With r2SCAN+U+rVV10, we obtain for MnBiF6 [P-1, No. 2] an enthalpy of formation of -2.68 eV/atom.
With r2SCAN+rVV10, we obtain for CPN3 [Cmcm] an enthalpy of formation of 0.01 eV/atom.
Calculations on CoBTe3 [C2/m, No. 12] with r2SCAN+rVV10 yield an enthalpy of formation of 0.11 eV/atom.
Calculations on Nb2ZrO5 [P2_1/c, No. 14] with r2SCAN yield an enthalpy of formation of -2.99 eV/atom.
With r2SCAN+rVV10, we obtain for ordered In0.5Al0.5Bi [P4/nmm, No. 129] an enthalpy of formation of 0.12 eV/atom.
Calculations on Ga2AgPd [P4/mmm, No. 123] with r2SCAN yield an enthalpy of formation of -0.22 eV/atom.
With r2SCAN+rVV10, we obtain for RhZrSbSe5 [C2/m] an enthalpy of formation of -0.82 eV/atom.
With r2SCAN, we obtain for BiNb6Sb [F4_132, No. 210] an enthalpy of formation of -0.21 eV/atom.
Calculations on stannite InZn2CuS4 [I-42m, No. 121] with r2SCAN yield an enthalpy of formation of -0.81 eV/atom.
With r2SCAN, we obtain for SnSr2 [Pnma, No. 62] an enthalpy of formation of -0.75 eV/atom.
With r2SCAN, we obtain for SnGe2 [P42/ncm] an enthalpy of formation of 0.12 eV/atom.
With r2SCAN, we obtain for WVO4 [Pbcn, No. 60] an enthalpy of formation of -2.40 eV/atom.